formula	space group	system	theory	remark	result
Ag6CdGe	P4/mmm	-	PET-OMat-S (machine-learned potential)	-	G_Hill 14.75 GPa; aggregate Young's modulus Y (VRH) 41.67 GPa; elastic stiffness c11 85.17 GPa; elastic stiffness c12 78.01 GPa; elastic stiffness c13 75.49 GPa; elastic stiffness c33 91.46 GPa
vacancy-ordered double perovskite Rb2SnCl6	-	at the lattice parameters of Cs2SnCl6	PET-OMat-S (machine-learned potential)	-	G_Hill 3.32 GPa; aggregate Young's modulus Y (VRH) 7.87 GPa; elastic stiffness c11 8.55 GPa; elastic stiffness c12 2.00 GPa; elastic stiffness c44 3.34 GPa; Poisson's ratio ν_H in the Hill approximation 0.187
TiIrCo4	F-43m	-	PET-OMat-S (machine-learned potential)	-	G_Hill 86.39 GPa; aggregate Young's modulus Y (VRH) 226.9 GPa; elastic stiffness c11 311.4 GPa; elastic stiffness c12 148.1 GPa; elastic stiffness c44 89.71 GPa; Poisson's ratio ν_H in the Hill approximation 0.313
CrFe2Ni9	P4/mmm, No. 123	-	MEAM (force field)	-	G_Hill 85.19 GPa; aggregate Young's modulus Y (VRH) 221.5 GPa; elastic stiffness c11 265.8 GPa; elastic stiffness c12 142.4 GPa; elastic stiffness c13 147.2 GPa; elastic stiffness c33 258.2 GPa
double perovskite Ba2CdWO6	Fm-3m	-	GGA-PBEsol	-	G_Hill 56.95 GPa; aggregate Young's modulus Y (VRH) 149.6 GPa; elastic stiffness c11 218.9 GPa; elastic stiffness c12 90.82 GPa; elastic stiffness c44 52.65 GPa
CrFe5Zn2	I4/mmm, No. 139	-	GGA-PBEsol	doubtful	G_Hill 113.4 GPa; aggregate Young's modulus Y (VRH) 285.0 GPa; elastic stiffness c11 297.2 GPa; elastic stiffness c12 165.2 GPa; elastic stiffness c13 144.4 GPa; elastic stiffness c33 265.0 GPa
ScBiO4	Cmmm, No. 65	-	GGA-PBEsol	-	G_Hill 72.07 GPa; aggregate Young's modulus Y (VRH) 187.8 GPa; median of the optical transition energies 5.666 eV; Poisson's ratio ν_H in the Hill approximation 0.303; longitudinal sound velocity v_l (polycrystalline) 6.114 km/s; v_t (polycrystal) 3.252 km/s
Li2ZnSiTe4	I-4, No. 82	-	PET-OMat-S+D3(BJ) (machine-learned potential)	-	G_Hill 12.77 GPa; aggregate Young's modulus Y (VRH) 33.96 GPa; elastic stiffness c11 44.61 GPa; elastic stiffness c12 24.74 GPa; elastic stiffness c13 29.49 GPa; elastic stiffness c33 42.11 GPa
ordered Mg0.5Hg0.5Te	Aem2, No. 39	-	SevenNet-0 (machine-learned potential)	-	G_Hill 11.05 GPa; aggregate Young's modulus Y (VRH) 30.02 GPa; largest normal-mode wavenumber at the simulation cell's Brillouin-zone center 247.6 cm⁻¹; energy relative to the ordered I-42d structure -4.053 meV/atom; Poisson's ratio ν_H in the Hill approximation 0.358; longitudinal sound velocity v_l (polycrystalline) 2.997 km/s
Sr3Hg2P4	C2/m, No. 12	-	GGA-PBEsol	-	G_Hill 31.29 GPa; aggregate Young's modulus Y (VRH) 78.96 GPa; Poisson's ratio ν_H in the Hill approximation 0.262; longitudinal sound velocity v_l (polycrystalline) 4.000 km/s; v_t (polycrystal) 2.272 km/s; θ_D from the mean sound velocity 260.8 K
FeCoAl2	P4/mmm, No. 123	-	SevenNet-0 (machine-learned potential)	-	G_Hill 84.67 GPa; aggregate Young's modulus Y (VRH) 221.8 GPa; elastic stiffness c11 255.0 GPa; elastic stiffness c12 163.1 GPa; elastic stiffness c13 161.2 GPa; elastic stiffness c33 269.1 GPa
C5H8BrIN2OTe	P-1, No. 2	-	SevenNet-l3i5+D3(BJ) (machine-learned potential)	-	G_Hill 5.78 GPa; aggregate Young's modulus Y (VRH) 15.44 GPa; Poisson's ratio ν_H in the Hill approximation 0.337
In2GaP3	Immm, No. 71	-	PET-MAD-S 1.6 (machine-learned potential)	-	G_Hill 50.13 GPa; aggregate Young's modulus Y (VRH) 124.9 GPa; Poisson's ratio ν_H in the Hill approximation 0.246; longitudinal sound velocity v_l (polycrystalline) 5.157 km/s; v_t (polycrystal) 2.995 km/s; θ_D from the mean sound velocity 368.1 K
CdHg4Se2Te3	I-4m2, No. 119	-	GGA-PBEsol	-	G_Hill 13.78 GPa; aggregate Young's modulus Y (VRH) 37.51 GPa; elastic stiffness c11 69.61 GPa; elastic stiffness c12 26.96 GPa; elastic stiffness c13 39.67 GPa; elastic stiffness c33 54.36 GPa
MgRh4In3	Cmmm, No. 65	-	PET-OMAD-S (machine-learned potential)	-	G_Hill 70.38 GPa; aggregate Young's modulus Y (VRH) 182.4 GPa; Poisson's ratio ν_H in the Hill approximation 0.296; longitudinal sound velocity v_l (polycrystalline) 4.873 km/s; v_t (polycrystal) 2.624 km/s; θ_D from the mean sound velocity 347.2 K
SrAuP	P63/mmc	-	vdW-DF3-opt2	-	G_Hill 41.09 GPa; aggregate Young's modulus Y (VRH) 102.9 GPa; elastic stiffness c11 158.7 GPa; elastic stiffness c12 61.29 GPa; elastic stiffness c13 32.00 GPa; elastic stiffness c33 90.71 GPa
CaAu4Ag2	I4/mmm, No. 139	-	PET-OMAD-S (machine-learned potential)	-	G_Hill 28.70 GPa; aggregate Young's modulus Y (VRH) 79.00 GPa; elastic stiffness c11 147.3 GPa; elastic stiffness c12 91.76 GPa; elastic stiffness c13 73.84 GPa; elastic stiffness c33 187.4 GPa
Ag2GeSTe2	Cmc21, No. 36	-	PET-OMAD-S+D3(BJ) (machine-learned potential)	-	G_Hill 12.87 GPa; aggregate Young's modulus Y (VRH) 35.50 GPa; Poisson's ratio ν_H in the Hill approximation 0.379; longitudinal sound velocity v_l (polycrystalline) 3.260 km/s; v_t (polycrystal) 1.438 km/s; θ_D from the mean sound velocity 164.0 K
Ag2CdSnSTe3	Cm, No. 8	Cm site ordering, fraction of unlike pairs = 50%	PET-OMat-S (machine-learned potential)	-	G_Hill 12.60 GPa; aggregate Young's modulus Y (VRH) 34.02 GPa; largest normal-mode wavenumber at the simulation cell's Brillouin-zone center 299.8 cm⁻¹; E − E(Cm order, 67% unlike pairs) 1.054 meV/atom; Poisson's ratio ν_H in the Hill approximation 0.350; longitudinal sound velocity v_l (polycrystalline) 3.138 km/s
C16H24I4CuN2	C2	-	rVV10	-	G_Hill 4.34 GPa; aggregate Young's modulus Y (VRH) 11.45 GPa; maximum local spin moment 0.320 μB; Poisson's ratio ν_H in the Hill approximation 0.320
Zn5In2S8	I-4m2	-	PET-OMat-S+D3(BJ) (machine-learned potential)	-	G_Hill 26.97 GPa; aggregate Young's modulus Y (VRH) 69.93 GPa; elastic stiffness c11 101.5 GPa; elastic stiffness c12 23.61 GPa; elastic stiffness c13 46.61 GPa; elastic stiffness c33 79.00 GPa
Ca2MgCo2	Immm, No. 71	at the lattice parameters of Ca2MgRh2	r²SCAN	doubtful	G_Hill 19.71 GPa; aggregate Young's modulus Y (VRH) 51.83 GPa; Poisson's ratio ν_H in the Hill approximation 0.314; longitudinal sound velocity v_l (polycrystalline) 4.582 km/s; v_t (polycrystal) 2.384 km/s; θ_D from the mean sound velocity 286.6 K
Hf5ScRh4	P4/mmm, No. 123	-	PET-OMat-S (machine-learned potential)	-	G_Hill 34.59 GPa; aggregate Young's modulus Y (VRH) 95.54 GPa; elastic stiffness c11 173.4 GPa; elastic stiffness c12 147.5 GPa; elastic stiffness c13 103.8 GPa; elastic stiffness c33 160.8 GPa
Co3Mn2Ru2Ni	P-4m2, No. 115	-	PET-OMat-S (machine-learned potential)	-	G_Hill 110.6 GPa; aggregate Young's modulus Y (VRH) 254.8 GPa; elastic stiffness c11 193.9 GPa; elastic stiffness c12 70.94 GPa; elastic stiffness c13 79.98 GPa; elastic stiffness c33 260.0 GPa
Sb2AsTe	R-3m, No. 166	-	PET-OMat-S (machine-learned potential)	-	G_Hill 16.03 GPa; aggregate Young's modulus Y (VRH) 44.44 GPa; elastic stiffness c11 90.89 GPa; elastic stiffness c12 57.84 GPa; elastic stiffness c13 58.04 GPa; elastic stiffness c33 66.48 GPa
Mg4Pt2PdIn	R-3m, No. 166	-	PET-OMat-S (machine-learned potential)	-	G_Hill 26.41 GPa; aggregate Young's modulus Y (VRH) 72.12 GPa; elastic stiffness c11 148.2 GPa; elastic stiffness c12 73.08 GPa; elastic stiffness c13 50.57 GPa; elastic stiffness c33 160.0 GPa
MgMn2SiO6	R3, No. 146	-	MACE-MPA-0 (machine-learned potential)	not the ground state	G_Hill 75.24 GPa; aggregate Young's modulus Y (VRH) 195.3 GPa; elastic stiffness c11 297.8 GPa; elastic stiffness c12 126.3 GPa; elastic stiffness c13 87.85 GPa; elastic stiffness c33 258.8 GPa
ordered HgSe0.125Te0.875	Pmm2, No. 25	-	Stillinger-Weber (force field)	-	G_Hill 14.81 GPa; aggregate Young's modulus Y (VRH) 39.88 GPa; Poisson's ratio ν_H in the Hill approximation 0.347; longitudinal sound velocity v_l (polycrystalline) 2.788 km/s; v_t (polycrystal) 1.351 km/s; θ_D from the mean sound velocity 141.0 K
CsCaI3	Cmcm, No. 63	-	MACE-MPA-0 (machine-learned potential)	-	G_Hill 6.56 GPa; aggregate Young's modulus Y (VRH) 16.91 GPa; Poisson's ratio ν_H in the Hill approximation 0.289; longitudinal sound velocity v_l (polycrystalline) 2.352 km/s; v_t (polycrystal) 1.282 km/s; θ_D from the mean sound velocity 118.8 K
Al5SiS4	I4/m	-	PET-OMAD-S (machine-learned potential)	-	G_Hill 37.50 GPa; aggregate Young's modulus Y (VRH) 93.12 GPa; elastic stiffness c11 113.2 GPa; elastic stiffness c12 29.18 GPa; elastic stiffness c13 28.03 GPa; elastic stiffness c33 146.8 GPa
ReIr3	P63/mmc, No. 194	-	r²SCAN	-	G_Hill 175.3 GPa; aggregate Young's modulus Y (VRH) 457.5 GPa; elastic stiffness c11 671.4 GPa; elastic stiffness c12 236.0 GPa; elastic stiffness c13 246.2 GPa; elastic stiffness c33 727.0 GPa
NbVNi8	Pmmm, No. 47	-	SevenNet-l3i5 (machine-learned potential)	-	G_Hill 56.80 GPa; aggregate Young's modulus Y (VRH) 155.7 GPa; Poisson's ratio ν_H in the Hill approximation 0.370; longitudinal sound velocity v_l (polycrystalline) 5.633 km/s; v_t (polycrystal) 2.557 km/s; θ_D from the mean sound velocity 377.8 K